At the HSE06 level, Al substituting for Si (site 3 of 3) in Y2Ir3GaSi4 in C222 (1 in 12) shows a density of states N(E) averaged over approximately E<sub>F</sub> ± 0.4 eV of 0.359 states/eV per atom.

According to r²SCAN+rVV10, a S<sub>O</sub> center in Sc<sub>3</sub>PdO in Cmcm (1 out of 6) has a density of states N(E) averaged over approximately E<sub>F</sub> ± 0.4 eV of 0.765 states/eV per atom.

According to LDA, a Ga<sub>Si</sub> center (6-fold site) in Sc<sub>2</sub>ZrNi<sub>4</sub>Si<sub>4</sub> in Immm (1 out of 16) has a density of states N(E) averaged over approximately E<sub>F</sub> ± 0.4 eV of 0.552 states/eV per atom.

At the mBEEF level, Ba<sub>3</sub>Mg<sub>3</sub>In<sub>2</sub>Ga in P-62m shows a density of states N(E) averaged over approximately E<sub>F</sub> ± 0.4 eV of 0.853 states/eV per atom.